monoclinic AlGaGeO$_{5}$ (space group C2/c) by DFT-HSE06 → calculated minimum direct energy gap 4.77 eV, density 4.71 g/cm3